First-principles data

## clean W(110), reaction MoO2Cl2 → MoO2Cl* + Cl* at a full inhibitor layer of dichlorodimethylsilane (bound by SiMe2Cl2 → SiC2H6* + 2 Cl*; 2.0 per nm²), 1.48 nm² slab cell, gas phase at 10 Pa
transition-state theory on r2SCAN+rVV10 results
remark: not checked against measurements; the inhibitors move aside, over an unknown barrier; with estimated vibrations
Ea(from adsorbed state, 400 °C) in the Arrhenius rate law: 0.10 eV
log10(A / s⁻¹) for the reaction from the adsorbed state at 400 °C: 13.2
log10 of the rate constant from the adsorbed state in s⁻¹ at 400 °C: 12.5
log10(k_−1/s⁻¹) for the reverse step at 400 °C: 7.1
log10 of the reaction probability at 400 °C: 0.0

## amorphous Si3N4 with 4.3 NH2 and 4.3 NH per nm², reaction N-H* + Ru(EtCp)2 → N-Ru(EtCp)* + EtCpH (Ru(EtCp)2 = bis(ethylcyclopentadienyl)ruthenium) at a full inhibitor layer of dichlorodimethylsilane (bound by SiMe2Cl2 + H* → SiC2H6Cl* + HCl; 2.6 per nm²), less one molecule per cell,, 1.16 nm² cell, gas at 10 Pa
transition-state theory on ωB97M-V//r2SCAN+rVV10 results
remark: not checked against measurements; its edge-sharing tetrahedra may be unusually reactive; one patch of a glass that a learned potential made; the slab has a lower form; with estimated vibrations
Ea(from adsorbed state, 250 °C) in the Arrhenius rate law: 3.13 eV
log10 of the rate constant from the adsorbed state in s⁻¹ at 250 °C: -17.3
log10(k_−1/s⁻¹) for the reverse step at 250 °C: 3.3
−kB d ln k_des/d(1/T) of the gaseous product at 250 °C: 0.81 eV
250 °C desorption rate constant of the gaseous product, as log10(k/s⁻¹): 10.6
log10 of the reaction probability at 250 °C: -26.2

## (0001) face of ruthenium with atomic oxygen adsorbed in one of every four hcp hollows (2×2 periodicity), reaction Ru(tmm)(CO)3 → C7H5O3Ru* + H* (by C-H scission, on the surface's metal atoms; Ru(tmm)(CO)3 = tricarbonyl(trimethylenemethane)ruthenium), 1.01 nm² slab cell, gas phase at 10 Pa
transition-state theory on optB88-vdW//r2SCAN+rVV10 results
remark: r2SCAN+rVV10 missed its lab check on sticking probabilities
Ea(from adsorbed state, 250 °C) in the Arrhenius rate law: 0.97 eV
log10 of the rate constant from the adsorbed state in s⁻¹ at 250 °C: 4.8
log10(k_−1/s⁻¹) for the reverse step at 250 °C: 9.3
log10 of the reaction probability at 250 °C: 0.0

## methylated amorphous SiO2 (a model of SiOCH), with 2.8 Si-CH3 and 1.4 OH per nm², carrying the product of O-H* + Ru(cymene)(chd) → O-Ru(cymene)(chd·H)*, reaction Ru(cymene)(chd·H)* + H2 → RuH(cymene)* + chd·H2, 1.45 nm² slab cell, gas phase at 10 Pa
transition-state theory on rev-vdW-DF2//r2SCAN+rVV10 results
remark: not checked against measurements; a higher saddle may lie on the way; a lower path may exist; one patch of a glass that a learned potential made; the slab may have a lower form
Ea(from adsorbed state, 250 °C) in the Arrhenius rate law: 0.68 eV
log10 of the rate constant from the adsorbed state in s⁻¹ at 250 °C: 5.0
log10(k_−1/s⁻¹) for the reverse step at 250 °C: 7.9
log10 of the reaction probability at 250 °C: -7.9

## clean Mo(110), reaction [CH3O3S]* + Mo(CO)6 → [CH3O3S]Mo(CO)5* + CO at a full inhibitor layer of methanesulfonic acid (bound by MeSO3H → CH3SO3* + ½ H2; 5.9 per nm²), 1.54 nm² slab cell, gas phase at 10 Pa
transition-state theory on optB88-vdW//r2SCAN+rVV10 results
remark: not checked against measurements; with estimated vibrations
Ea(from adsorbed state, 250 °C) in the Arrhenius rate law: 1.22 eV
log10 of the rate constant from the adsorbed state in s⁻¹ at 250 °C: -2.8
log10(k_−1/s⁻¹) for the reverse step at 250 °C: 5.2
log10 of the reaction probability at 250 °C: -14.7

## amorphous Al₂O₃ with 7.2×10¹⁴ OH/cm², reaction OH* + pyrrole → NC4H4* + H2O, 1.11 nm² slab cell, gas phase at 10 Pa
transition-state theory on ωB97M-V//r2SCAN+rVV10 results
remark: r2SCAN+rVV10 missed its lab check on sticking probabilities; includes a surface proton's move; one patch of a glass that a learned potential made; other bonds change too; the slab has a lower form
Ea(from adsorbed state, 250 °C) in the Arrhenius rate law: 0.98 eV
log10 of the rate constant from the adsorbed state in s⁻¹ at 250 °C: 2.1

## clean (100) surface of TiN, reaction MoO2Cl2 → MoO2Cl* + Cl* at a full inhibitor layer of 1,3-dimethylimidazol-2-ylidene (bound by IMe → C5H7N2* + ½ H2; 3.4 per nm²), less one molecule per cell,, 1.78 nm² slab cell, gas phase at 10 Pa
transition-state theory on rev-vdW-DF2//r2SCAN+rVV10 results
remark: not checked against measurements; its electronic state is in doubt; with estimated vibrations
Ea(from adsorbed state, 400 °C) in the Arrhenius rate law: 1.07 eV
log10 of the rate constant from the adsorbed state in s⁻¹ at 400 °C: 5.2
log10(k_−1/s⁻¹) for the reverse step at 400 °C: 10.3
log10 of the forward turnover frequency in s⁻¹ at 400 °C, neglecting the reverse reaction: 4.1

## amorphous HfO₂ with 6.7×10¹⁴ OH/cm², reaction O-H* + Hf(NMe2)4 → O-Hf(NMe2)3* + HNMe2 (Hf(NMe2)4 = tetrakis(dimethylamido)hafnium) at a full inhibitor layer of ethanol (bound by EtOH + OH* → C2H5O* + H2O; 5.9 per nm²), less one molecule per cell,, 1.19 nm² slab cell, gas phase at 10 Pa
transition-state theory on ωB97M-V//r2SCAN+rVV10 results
remark: not checked against measurements; an unconfirmed saddle; one patch of a glass that a learned potential made; with estimated vibrations
Ea(from adsorbed state, 250 °C) in the Arrhenius rate law: 0.81 eV
log10 of the rate constant from the adsorbed state in s⁻¹ at 250 °C: 2.1
log10(k_−1/s⁻¹) for the reverse step at 250 °C: 12.0
log10 of the reaction probability at 250 °C: -8.8

## hydroxylated monoclinic ZrO₂ (1̄11) surface with a bridging OH density of 4.5 nm⁻², reaction Ru(tmm)(CO)3 → Ru(tmm)(CO)2* + CO (Ru(tmm)(CO)3 = tricarbonyl(trimethylenemethane)ruthenium) at a full inhibitor layer of (dimethylamino)trimethylsilane (bound by SiMe3(NMe2) + H* → SiC3H9* + C2H7N; 3.0 per nm²), less one molecule per cell,, 1.33 nm² slab cell, gas phase at 10 Pa
transition-state theory on optB88-vdW//r2SCAN+rVV10 results
remark: not checked against measurements; an unconfirmed saddle; with estimated vibrations
Ea(from adsorbed state, 250 °C) in the Arrhenius rate law: 1.92 eV
log10 of the rate constant from the adsorbed state in s⁻¹ at 250 °C: -5.7
log10(k_−1/s⁻¹) for the reverse step at 250 °C: 11.1
log10 of the reaction probability at 250 °C: -13.9

## Cu2O(100) with 5.6 bridging OH per nm² (a model of copper's native oxide), reaction O-H* + SiMe3(NMe2) → O-SiMe3* + HNMe2 (SiMe3(NMe2) = (dimethylamino)trimethylsilane), 1.43 nm² cell, gas at 10 Pa
transition-state theory on optB88-vdW//r2SCAN+rVV10 results
remark: r2SCAN+rVV10 missed its lab check on sticking probabilities
Ea(from adsorbed state, 250 °C) in the Arrhenius rate law: 0.81 eV
log10 of the rate constant from the adsorbed state in s⁻¹ at 250 °C: 4.2
log10(k_−1/s⁻¹) for the reverse step at 250 °C: -2.6
log10 of the reaction probability at 250 °C: -4.4

## amorphous TiO2 with 4.1 OH per nm², reaction O-H* + hexyne → O-(hexyne·H)* (hexyne = 3-hexyne), 1.46 nm² cell, gas at 10 Pa
transition-state theory on r2SCAN+rVV10 results
remark: this method missed its lab check on sticking probabilities; one patch of a glass that a learned potential made; the saddle may be that of another motion
Ea(from adsorbed state, 250 °C) in the Arrhenius rate law: 0.98 eV
log10(A / s⁻¹) for the reaction from the adsorbed state at 250 °C: 11.6
log10 of the rate constant from the adsorbed state in s⁻¹ at 250 °C: 2.1
log10(k_−1/s⁻¹) for the reverse step at 250 °C: 1.4
log10 of the forward turnover frequency in s⁻¹ at 250 °C, neglecting the reverse reaction: -2.5

## amorphous Ta2O5 with 4.7 OH per nm², reaction O-H* + HfCl4 → O-HfCl3* + HCl at a full inhibitor layer of bis(dimethylamino)dimethylsilane (bound by SiMe2(NMe2)2 + H* → SiC4H12N* + C2H7N; 3.1 per nm²), 1.27 nm² cell, gas at 10 Pa
transition-state theory on ωB97M-V//r2SCAN+rVV10 results
remark: not checked against measurements; an unconfirmed saddle; one patch of a glass that a learned potential made; the slab has a lower form; with estimated vibrations
Ea(from adsorbed state, 250 °C) in the Arrhenius rate law: 0.93 eV
log10 of the rate constant from the adsorbed state in s⁻¹ at 250 °C: 1.8
log10 of the reaction probability at 250 °C: -11.1